a parallel bilayer of GaSe in AbbA BccB stacking, under a vertical pressure of 8 GPa, sites lettered from the bottom, anions in capitals by HSE06-D3(BJ) on r²SCAN+rVV10 geometries (remark: not checked against measurements) -> electrostatic potential step (vacuum above minus below) -53.3 mV
a bilayer of GaSe-type Ga2SeTe (Se-Ga-Ga-Te from the bottom) on SnSe2 in AbC AbbA stacking, sites lettered from the bottom, anions in capitals, strained to a common lattice by rev-vdW-DF2 (remark: not checked against measurements; rough, as the gap is nearly or fully closed) -> electrostatic potential step (vacuum above minus below) 491.5 mV, interlayer shear mode of rigid layers 16.4 cm-1, interlayer breathing mode of rigid layers 24.5 cm-1
bilayer of H-MoSeTe (Se-Mo-Te from the bottom) in AbA BaB stacking, stacking listed bottom to top, anions in uppercase by r²SCAN+rVV10 (remark: not checked against measurements) -> electrostatic potential step (vacuum above minus below) 1442.1 mV, electron transfer from the lower layer to the upper 4.38 ×10¹² cm⁻²
CdCl₂ stacked parallel on HfSe₂ at the halfway registry between AbC AbC and AbC BcA, stacking order: bottom → top, anions: uppercase, in-plane lattices: strained to match by HSE06-D3(BJ) on r²SCAN+rVV10 geometries (remark: not checked against measurements) -> electrostatic potential step (vacuum above minus below) 43.8 mV
a bilayer of ZrSSe (S-Zr-Se from the bottom) in AbC AcB stacking, sites lettered from the bottom, anions in capitals by HSE06-D3(BJ) on r²SCAN+rVV10 geometries (remark: not checked against measurements) -> electrostatic potential step (vacuum above minus below) -81.6 mV
a 4-layer stack of GaS in AbbA BccB CaaC AccA stacking, sites lettered from the bottom, anions in capitals by HSE06-D3(BJ) on r²SCAN+rVV10 geometries (remark: not checked against measurements) -> electrostatic potential step (vacuum above minus below) -14.1 mV, out-of-plane 2D polarization (positive upward) -0.125 pC/m
a 4-layer stack of MoSi2N4 in AbBcBbA BcCaCcB CaAbAaC BcCaCcB stacking, sites lettered from the bottom, anions in capitals by HSE06-D3(BJ) on r²SCAN+rVV10 geometries (remark: not checked against measurements) -> electrostatic potential step (vacuum above minus below) 128.3 mV, out-of-plane 2D polarization (positive upward) 1.136 pC/m
bilayer of BiTeCl (Te-Bi-Cl from the bottom) in AbC CaB stacking, stacking listed bottom to top, anions in uppercase by rev-vdW-DF2 (remark: not checked against measurements) -> electrostatic potential step (vacuum above minus below) -2003.0 mV
bilayer of PtSSe (Se-Pt-S from the bottom) on GaS midway between AbbA BaC and AbbA CbA stacking, stacking order: bottom → top, anions: uppercase, in-plane lattices: strained to match by HSE06-D3(BJ) on r²SCAN+rVV10 geometries (remark: not checked against measurements) -> electrostatic potential step (vacuum above minus below) -841.1 mV
bilayer of SnSSe (S-Sn-Se from the bottom) on GaSe midway between AbbA BcA and AbbA CaB stacking, stacking order: bottom → top, anions: uppercase, in-plane lattices: strained to match by optB86b-vdW (remark: not checked against measurements) -> electrostatic potential step (vacuum above minus below) 211.4 mV
a bilayer of HfSSe (S-Hf-Se from the bottom) on SnS2 in AbC CbA stacking, sites lettered from the bottom, anions in capitals, strained to a common lattice by HSE06-D3(BJ) on r²SCAN+rVV10 geometries (remark: not checked against measurements) -> electrostatic potential step (vacuum above minus below) -77.5 mV
an antiparallel bilayer of GaSe-type AlSe on GaSe in AbbA CbbC stacking, sites lettered from the bottom, anions in capitals, strained to a common lattice by optB86b-vdW (remark: not checked against measurements) -> electrostatic potential step (vacuum above minus below) 51.8 mV, interlayer shear mode of rigid layers 14.5 cm-1, interlayer breathing mode of rigid layers 26.6 cm-1
a bilayer of boron phosphide on MoSSe (Se-Mo-S from the bottom) in AbA Ca stacking, sites lettered from the bottom, anions in capitals, strained to a common lattice by rev-vdW-DF2 (remark: not checked against measurements) -> electrostatic potential step (vacuum above minus below) -508.8 mV, interlayer breathing mode of rigid layers 52.9 cm-1
a bilayer of GaSe-type GaInS2 (S-Ga-In-S from the bottom) on GaSe midway between AbbA BaaB and AbbA CbbC stacking, sites lettered from the bottom, anions in capitals, strained to a common lattice by optB86b-vdW (remark: not checked against measurements) -> electrostatic potential step (vacuum above minus below) -349.1 mV
SnSe₂-supported SnSSe layer (S-Sn-Se bottom to top) in AbC CbA registry, stacking order: bottom → top, anions: uppercase, in-plane lattices: strained to match by HSE06-D3(BJ) on r²SCAN+rVV10 geometries (remark: not checked against measurements) -> electrostatic potential step (vacuum above minus below) 339.6 mV
antiparallel bilayer of CdI₂-type ZnBr₂ on SnS₂ with AbC BaC stacking, stacking order: bottom → top, anions: uppercase, in-plane lattices: strained to match by HSE06-D3(BJ) on r²SCAN+rVV10 geometries (remark: not checked against measurements) -> electrostatic potential step (vacuum above minus below) 73.3 mV